Simulation summary

1. monoclinic AuMgO2 (C2/m): MACE-MPA-0 (machine-learned potential) formation energy -1.22 eV per atom
2. orthorhombic CaSbNO2 (Ima2): HSE06 formation energy -1.31 eV per atom
3. CdI2-type VI2 (P-3m1), +1.5% uniaxial strain along [1-100]: LDA largest spin moment on one atom 2.671 μB, energy relative to the unstrained cell 1.226 meV/atom, uniaxial stress, positive in tension 0.884 GPa
4. In2GeS (R-3m): PET-MAD-S 1.6 (machine-learned potential) volume 22.5 Å³ per atom
5. tetragonal Co4WMoHf6 (I4/mmm): r2SCAN formation energy -0.15 eV per atom
6. orthorhombic Hg2Cd3S4Te (Imm2): LDA volume 26.2 Å³ per atom
7. trigonal Ti2Nb3HfN6 (P3m1): r2SCAN resistivity from phonons at 300 K (in the basal plane) 90.58 μΩ cm, resistivity from phonons at 300 K (along c) 165.7 μΩ cm, electron-phonon coupling constant λ 0.668, electrons' mean free path at 300 K 3.132 nm
8. LiCdBiF6 (P3): optB88-vdW volume 12.4 Å³ per atom
9. ReB2-type RuB2 (P63/mmc), -1% uniaxial strain along [0001]: r2SCAN density of states within about 0.2 eV of the Fermi level 0.331 states/eV per atom, energy relative to the unstrained cell 2.236 meV/atom, uniaxial stress, positive in tension -7.948 GPa
10. rock-salt ZrN, -1.2% uniaxial strain along [001]: PBEsol resistivity at 300 K 10.9 μΩ cm [measured: unstrained ZrN (fcc, Fm-3m): resistivity 21 μΩ cm]
11. rhombohedral Sn2Pb2SeTe3 (R3m), +1% biaxial strain in the (0001) plane: r2SCAN energy relative to the unstrained cell 1.959 meV/atom, mean in-plane stress, positive in tension 0.705 GPa
12. trigonal CaCs2O2 (P-3m1): WC lowest optical phonon at the zone centre (negative if imaginary) 42.80 cm⁻¹
13. Ni2AuGa (P4/mmm): PBEsol (remark: without LO-TO splitting) highest zone-center phonon frequency 243 cm⁻¹
14. orthorhombic Al4Hg3ZnSr2 (Amm2): PET-OMAD-S (machine-learned potential) transverse speed of sound in a polycrystal 1.990 km/s, elastic Debye temperature 235.4 K
15. monoclinic Hg2Cd4S3Se3 (Cm): Stillinger-Weber (force field) shear modulus (Hill average) 30.49 GPa, Young's modulus (Hill average) 77.96 GPa, highest zone-centre vibration of the computed cell 358.3 cm⁻¹, Poisson's ratio (Hill average) 0.278, longitudinal speed of sound in a polycrystal 3.994 km/s, transverse speed of sound in a polycrystal 2.213 km/s
16. NiPdAu2In8 (I4/mmm), on the lattice of NiPdAu2Sn8: BEEF-vdW density of states within about 0.4 eV of the Fermi level 0.449 states/eV per atom
17. Sc2Se3 (Pnma), +1.5% biaxial strain in the (001) plane: r2SCAN theoretical smallest direct gap 0.497 eV [measured: unstrained Sc2Se3 (Fddd): band gap 2.13 eV]
18. hexagonal Co3N (P-6m2): RPA@PBEsol (remark: doubtful: it includes the strain energy of another functional's geometry) formation energy 0.22 eV per atom [measured: Co3N (P6322): formation enthalpy 8.1 kJ/mol]
19. orthorhombic Zn3Mg2O5 (Imm2): r2SCAN theoretical smallest direct gap 1.946 eV [measured: Zn0.6Mg0.4O (alloy, wurtzite, P63mc): optical gap 4.35 eV (film, 298 K, direct-gap plot, excitonic edge, barrier layer, optical transmittance)]
20. orthorhombic MoWTa2C4 (Pmm2): PBEsol volume 10.8 Å³ per atom
21. hexagonal ZnY3Mg3Si2 (P-62m): r2SCAN resistivity at 300 K 67.5 μΩ cm
22. tetragonal ZnSr2S2F2 (P-4m2): LDA mean electron effective mass 0.34 electron masses
23. monoclinic GaYSc2N4 (C2/m): vdW-DF3-opt2 hole mass (harmonic mean over directions) 0.443 m_e
24. B2 FeCo (Pm-3m), -3% biaxial strain in the (111) plane: r2SCAN net magnetic moment 2.38 μB per atom [measured: unstrained FeCo (ordered CsCl type, Pm-3m): saturation moment per atom 2.5 μB (298 K, atomically ordered, approximate value)]